We ran r2SCAN+rVV10 on a shorted capacitor of polar (Pca21) ZrO2 (111) between Ru(0001) electrodes (6 cation planes thick, hcp Ru strained to fit the film, abrupt single-domain model, polarization counted from cubic fluorite, with 1 O added for each outermost cation at its top interface, polarized toward the top interface, planes counted from the interface that the polarization points away from) (remark: not checked against measurements) and found that its out-of-plane polar shift between the cation and anion sublattices at cation layer 1 is 0.18 Å, its out-of-plane polar shift between the cation and anion sublattices at cation layer 2 is 0.20 Å, its out-of-plane polar shift between the cation and anion sublattices at cation layer 3 is 0.19 Å, its out-of-plane polar shift between the cation and anion sublattices at cation layer 4 is 0.19 Å, its out-of-plane polar shift between the cation and anion sublattices at cation layer 5 is 0.19 Å and its out-of-plane polar shift between the cation and anion sublattices at cation layer 6 is 0.18 Å.
When an N atom (bonded to N) of intact adsorbed N2O on hydroxylated monoclinic ZrO2(-111), with 4.5 bridging OH per nm² (coverage 0.75 per nm²) is calculated with r2SCAN+rVV10, the internuclear distance of the nitrogen-nitrogen bond is 1.12 Å and the z − z(top heavy atom of the adsorbate-free surface) is 2.1 Å.
We ran PBEsol on the band of the S-H stretch of SH bonded to Ge (one mode per cell) at the reacting site before the step S-H* + SiMe3(NMe2) → S-SiMe3* + HNMe2 on fully passivated Ge(100)-2×1 with one SH on each dimer atom along one side of the row and one H on each along the other (simulation cell of 1.3 nm²) (remark: not checked against measurements) and found that its absolute IR intensity A per cell (E-field perpendicular to the surface) is 0.0 km/mol.
We ran HSE06 on r2SCAN geometries on a Zn atom (bonded to 4 O; to 5 O without the defect; 2.11 Å from the defect) at an O vacancy with one H 2.5 Å away (charge -1; as H on metal; the missing O was bonded to 1 In and 3 Zn; the metals nearest to the vacant site are In at 1.6 Å, Zn at 1.8 Å, Zn at 1.8 Å, Zn at 2.1 Å and In at 3.4 Å) in amorphous In-Zn oxide (In:Zn = 1:2) (remark: such values missed their lab check; a learned potential made the glass; it may ionize in a larger cell; metals trap two of the electrons, and in HSE06 such forms are almost never as stable as charge +1) and found that its ⁶⁷Zn NMR quadrupolar coupling parameter C_Q is -9.8 MHz.
We ran HSE06 on a Si dangling bond (backed by three C) with added NH2 near the interface of SiO2 on the polar faces of 4H-SiC (model 3) (d = 0.7 Å into 4H-SiC, interface 1: SiO<sub>2</sub>/Si-face 4H-SiC(0001)) (remark: one site in one model; the site was built around H, so may be tight; a lower structure may be missing; its depth differs with its charge; not checked against measurements) and found that its passivation reaction energy (negative if exothermic) exchanging atoms with N2 molecules and H2 molecules (Fermi level at mid-gap of 4H-SiC) is -2.94 eV and its passivation energy E<sub>pass</sub> (NH<sub>3</sub> in, 1/2 H<sub>2</sub> out, negative = exothermic) at midgap Fermi level of 4H-SiC is -1.83 eV.
When Ga dopant on the Si sublattice at the C core of the 90° Shockley partial on the basal plane in carborundum (P6<sub>3</sub>mc) (4H polytype, Burgers vector 1/3⟨1-100⟩, line along ⟨11-20⟩, glide plane (0001), core structure: glide set, with the single-period reconstruction, one defect per 12.3 Å of line) is calculated with r2SCAN, the d<sub>NN</sub>(Ga), bulk, q = -1 is 2.00 Å and the Löwdin partial charge of Ga in the bulk for the -1 charge state is 0.53 e.
We ran HSE06 ΔSCF on r2SCAN+rVV10 geometries on a Cl atom (bonded to Al) of intact adsorbed AlMe2Cl on fully dehydroxylated α-quartz SiO<sub>2</sub>(0001) face with surface siloxane bridges (θ = 0.70 nm⁻²) (remark: not checked against measurements) and found that its E<sub>B</sub>(Cl 2p3/2) minus E<sub>B</sub> of Cl bonded to Al in gaseous AlMe2Cl is -1.34 eV.
We ran ωB97M-V/SMD//B3LYP-D4 on the aqueous oxidation of the Si-Si bond of SiF3-SiH3 (a cluster model of silicon) by H2O2 with NH3 (3 further explicit waters, etchant at 1 mol/L, its parts already together, multistep oxidation) (remark: this method missed its lab check; in ωB97M-V/SMD it lies below a neighboring minimum, so is no barrier from that side) and found that its Gibbs free energy change from the isolated reactants to the second transition state (hydrogen transfer) at 25 °C is 29.7 kJ mol⁻¹.
When Au migration by the vacancy mechanism in NbSi2 (P6222) (on Si's site, paired with a vacancy of Si) is calculated with r2SCAN, the QTAIM (Bader) net atomic charge of Au at the saddle point is -1.06 e, the local magnetic moment on Au in the transition state is 0 μB, the relaxation volume at the saddle point is 7.6 Å^3, the shortest Au-Si interatomic distance at the saddle point is 2.57 Å and the shortest Au-Nb interatomic distance at the saddle point is 2.71 Å.
We ran DD-PBE0 on self-trapped holes (a peroxide at charge +2) in amorphous In-Ga oxide (In:Ga = 1:5) (in a few-Å radius around an O site at the VB edge (original nearest neighbors Ga 1.85 Å, Ga 1.90 Å, In 2.23 Å), E<sub>F</sub> at the CB edge, perfect film as reference) (remark: a learned potential made the glass; not checked against measurements, and a related check on crystals missed; one site in one model) and found that its E<sub>f</sub> (q = +2) is 5.58 eV.
When the (110) surface of RuTi (Pm-3m) (17.3 Å slab, relaxed in the 1×1 cell, cut between atomic planes 2.17 Å apart, with Ru and Ti outermost on both sides, for the outermost Ti atom) is calculated with r2SCAN, the outward displacement from the ideal bulk position is 0.00 Å, the magnitude of the lateral shift from the unrelaxed bulk position is 0.00 Å, the net Bader charge is 1.22 e and the nearest Ti–Ru separation is 2.663 Å.
When vacancy-assisted diffusion of substitutional molybdenum on tungsten sites in bcc wolfram (path: the lowest for long-range travel) is calculated with r2SCAN (remark: a rival form or path lies close; the same calculation in PBEsol missed its lab check), the lowest eigenvalue of the saddle-point elastic dipole tensor relative to the orientation-averaged ground state (positive for lattice expansion) is -4.5 eV, the middle principal value of the elastic dipole difference between the transition state and the orientational average of the ground state, positive for expansion is 4.6 eV and the ΔP<sub>max</sub>, largest principal elastic dipole of the transition state after subtracting the orientation-averaged ground-state dipole (positive for dilatation of the crystal) is 4.7 eV.
We ran rev-vdW-DF2 on r2SCAN+rVV10 geometries on one Ne atom in glassy HfAl<sub>2</sub>O<sub>5</sub> (guest in the most stable position of one cell, its centre 2.25 Å from the nearest atom of the empty glass, nearest guest–host pair Ne–O at 2.41 Å) (remark: not checked against measurements; a learned potential made the glass) and found that its incorporation energy relative to the isolated gas species (negative if bound) is 0.70 eV.
We ran RPBE//rev-vdW-DF2 on SiH<sub>3</sub>CH<sub>3</sub>* → CH<sub>3</sub>* + SiH<sub>3</sub>* on silicon-terminated tetragonal MoSi<sub>2</sub>(112) with 5.6 preadsorbed I/nm² (A = 1.24 nm²) (remark: the barrier may be far too high, as the path may not begin at the reactant's lowest pose; the surface itself rearranges; the layer rearranges into a higher form than its reference, and a lower one may exist; the search may have missed a lower arrangement of the layer; the clean surface was searched harder than the layer; it binds differently on the clean surface) and found that its ΔΔE_TS (covered − clean, each vs. gas phase) is 1.86 eV.
We ran HSE06 on vacancy-assisted diffusion of substitutional hafnium on scandium sites in cubic scandium sesquioxide (path: the lowest for long-range travel, charge -2) (remark: not checked against measurements) and found that its migration energy ΔE<sub>m</sub> is 3.28 eV, its pressure derivative of the migration barrier, dE_m/dP is -2.7 Å^3, its minimum ∂E<sub>m</sub>/∂ε<sub>biax</sub> over orientations, (001) plane, tensile strain positive is -123 meV/%, its strain derivative of the migration barrier for biaxial strain in the (001) plane (tensile positive), maximum over orientations is 160 meV/%, its lowest (signed) strain coefficient of the migration energy among orientations, under uniaxial tension along [110] is -95 meV/% and its (∂E<sub>m</sub>/∂ε)_max over orientations, uniaxial stress along [110], tension positive is 131 meV/%.
We ran HSE06 on an indium–hydrogen defect pair (In<sub>Hf</sub>–H<sub>i</sub>) in baddeleyite-type hafnium(IV) oxide (charge +1, spin 1/2, about C1 symmetry, nucleus: H with 1 O at 0.97 Å and 1 Hf at 2.40 Å, part of the defect, 2.88 Å from the atom with the most spin) and found that its ¹H Fermi contact coupling is -0.42 MHz, its ¹H dipolar hyperfine coupling T (A∥ = a<sub>iso</sub> + 2T) is 2.25 MHz and its integrated spin magnetization in the atom's Voronoi volume is -0.001 electrons.
When cobalt monoaluminide (Pm-3m) ([110] tensile deformation with full transverse and shear relaxation) is calculated with r2SCAN (remark: run without spin, though a magnetic state lies lower at the highest stress; past the first instability in r2SCAN), the lateral strain ε<sub>lat</sub> normal to the plane containing the load axis and [001] at 27.5% longitudinal tensile strain is -1.9 % and the lateral strain ε<sub>lat</sub> normal to the plane containing the load axis and [001] at 30% longitudinal tensile strain is -2.1 %.
When an O vacancy near the interface of HfO2/SiO2 on Si0.75Ge0.25(001) strained to Si (1.3 Å into the amorphous SiO2 from interface 1, the upper (001) face of Si0.75Ge0.25 against SiO2, at a site bonded to 2 Si) is calculated with HSE06 (remark: one site in one model; one charge is only metastable; not converged with the cell's size; this method missed its lab check; includes rebonding), the ΔQ = (Σ m<sub>i</sub> ΔR_i²)^½ between charge states +2 and 0 is 17.6 amu^½ Å.
We ran ωB97M-V//r2SCAN+rVV10 on the reaction Ga(C2H5)3(g) + NH2* → NH(Ga(C2H5)2)* + C2H6(g) (exchange with a surface group; the two bonds swap partners) at a surface Al atom on otherwise clean AlN(10-10) (a neighbouring N bears H, 1.23 nm² cell) (remark: not checked against measurements) and found that its reactant adsorption energy (negative if bound) is -2.20 eV, its E(separated products) − E(separated reactants) is -1.72 eV, its reaction energy to the adsorbed product state, referenced to the separated reactants, before desorption is -2.01 eV and its energy cost of desorbing the gaseous product from the surface is 0.29 eV.
When the aqueous cleavage of the Ge-H bond of GeH2(SiH3)-H (a cluster model of SiGe) by water (helped by NH3) (3 further explicit waters, etchant at 1 mol/L, direct path with no adduct) is calculated with ωB97M-V/C-PCM//B3LYP-D4 (remark: this method missed its lab check; the change with temperature is unreliable; ωB97M-V's barriers for Ge and SiGe are far above those from measured etch rates), the log10 of the Eyring rate constant per bond (s⁻¹) at 80 °C and 1 M etchant is -11.5.
When an O atom (bonded to 4 Zn; 3.03 Å from the defect) at interstitial H (charge +1; as a hydroxyl; nearest metals Ga at 2.4 Å, In at 2.5 Å, Zn at 2.6 Å, Zn at 2.7 Å and In at 3.2 Å) in In-Ga-Zn oxide (amorphous, 2:1:3 metal atomic ratio) is calculated with LAK on r2SCAN geometries (remark: such values missed their lab check; a learned potential made the glass; includes a lasting rearrangement of the glass), the C_Q (e²qQ/h) of ¹⁷O is 1.66 MHz.
When an O atom (bonded to 3 Ga at 1.81 to 2.11 Å) in In-Ga-Zn oxide (amorphous, 2:3:1 metal atomic ratio) (quenched, defect-free, sample ID 7) is calculated with HSE06 on r2SCAN geometries (remark: such values missed their lab check; a learned potential made the glass), the C_Q (e²qQ/h) of ¹⁷O is 5.58 MHz.
When the gas-phase dissociative ionization e⁻ + Te(OH)(OtBu) → Te(OH)⁺ + OtBu + 2 e⁻ is calculated with ωB97M-V//ωB97X-D3(BJ) (remark: not checked against measurements), the thermodynamic energy threshold E<sub>thr</sub> at 0 K is 11.03 eV.
We ran rev-vdW-DF2 on the reaction SiH3CH3* → SiH2CH3* + H* on Si-terminated NiSi2(111) precovered with 15.6 Ni per nm² (1.15 nm² cell) (remark: this method missed its lab check on clean surfaces' barriers) and found that its barrier height from the adsorbed reactant to the transition state is 0.04 eV, its reverse E<sub>a</sub> relative to isolated adsorbed products is 0.13 eV and its E<sub>TS</sub> − E(gas-phase reactant) is -1.57 eV.
When the band of the antisymmetric Mo-C stretch of C bonded to Mo and O (3 modes per cell) at the reacting site after the step Mo(CO)6 → Mo(CO)5* + CO* on bare Cu(111) (0.9 nm² cell) is calculated with rev-vdW-DF2 (remark: not checked against measurements; the product may have lower forms), the absolute IR intensity A per cell (E-field perpendicular to the surface) is 0.1 km/mol.
We ran BEEF-vdW on rev-vdW-DF2 geometries on an ordered monolayer of the phosphonic acid C11H23O3P (R-PO(OH)2 → RPO3H* + ½ H2, R = undec-10-enyl) on clean rhodium (111) surface (coverage 4.6 molecules nm⁻², 2 per surface cell) (remark: not checked against measurements) and found that its reaction energy per molecule relative to the uncoated surface and gas-phase molecules (negative = favorable) is -1.62 eV and its Φ<sub>bare</sub> is 5.36 eV.
When t-phase (P42/nmc) ZrO<sub>2</sub> with La and Sc dopants on 6.25% and 6.25% of the cation sites and compensating vacancies on 3.12% of the O sublattice (cell and ions relaxed to zero stress, single Zr<sub>28</sub>La<sub>2</sub>Sc<sub>2</sub>O<sub>62</sub> SQS cell) is calculated with HSE06 (remark: the same calculation in r2SCAN+rVV10 missed its lab check; the tetragonal cell is distorted, and is tetragonal only on average; the cell is held, and may deform if free; functionals disagree widely), the mean static dielectric constant at fixed strain is 32.4, the ε<sub>min</sub>^S (static, smallest principal value) is 24.0, the median principal value of the static relative permittivity tensor, constant strain is 32.9 and the highest principal static relative permittivity at constant strain is 40.1.
When the aqueous cleavage of the Si-O bond of SiF-O at a corner of the prism Si6O9, on the edge between its two triangles, whose other corners bear H (a cluster model of SiO2) by OH⁻ (3 added explicit waters, c(etchant) = 1 mol/L, along the associative path) is calculated with LC-ωPBE-D3(BJ)/SMD//B3LYP-D4 (remark: this method missed its lab check), the activation free energy at 25 °C (largest rise from the reactants or any earlier minimum) is 52.6 kJ mol⁻¹ and the log10 of the Eyring rate constant per bond (s⁻¹) at 25 °C and 1 M etchant is 3.6.
We ran B2GP-PLYP-D3(BJ)//ωB97X-D3(BJ) on gaseous Mg(OH)(Me-amd) (name: (N,N'-dimethylacetamidinato)(hydroxo)magnesium) (remark: not checked against measurements) and found that its vertical ionization energy is 7.89 eV and its adiabatic ionisation potential (AIP) is 7.65 eV.
When the reaction Ru(chd)(CO)3* → Ru(chd)(CO)2* + CO* on Al-terminated RuAl(100) precovered with 22.3 Ru per nm² (1.61 nm² cell, chd: 1,3-cyclohexadiene) is calculated with harmonic transition-state theory on optB88-vdW//rev-vdW-DF2 (remark: the same calculation in rev-vdW-DF2 missed its lab check on clean surfaces' barriers; the surface itself rearranges; the layer rearranges into a higher form than its reference, and a lower one may exist; an adsorbate's ring lies on the surface, and has nearly left its metal; it may split as it lands; the barrier may be too high, as the path starts above the reactants' lowest state; the search may have missed a lower arrangement of the layer; may be too fast, as any rise to the separated fragments isn't counted), the log10(k<sub>1</sub>/s⁻¹), forward step, T = 200 °C is 8.6, the log10(k<sub>1</sub>/s⁻¹), forward step, T = 300 °C is 9.4 and the log10(k<sub>1</sub>/s⁻¹), forward step, T = 400 °C is 10.0.
We ran r2SCAN on a-InGaZnO<sub>4</sub> with interstitial H (remark: a learned potential made the glass; the activation energy is too high, to judge by measurements) and found that its standard deviation across samples of the long-range diffusion barrier starting from the lowest-energy site, charge +1 is 0.13 eV.
When Al on In's site next to Zn on In's site in bixbyite In2O3 (Ia-3) (charge 0, spin 1/2, on the In site with 6 O at a mean 2.18 Å and the In site with 6 O at a mean 2.19 Å, about C1 symmetry, nucleus: In with 6 O at 2.13 to 2.35 Å, 2.35 Å from the atom with the most spin) is calculated with HSE06 (remark: a lower, rearranged state exists; the isotropic part lacks core polarization), the principal ¹¹⁵In hyperfine coupling constant of smallest magnitude is -36.8 MHz, the intermediate-magnitude principal value of the ¹¹⁵In hyperfine tensor is -38.3 MHz and the largest-magnitude principal value of the ¹¹⁵In hyperfine tensor is -44.0 MHz.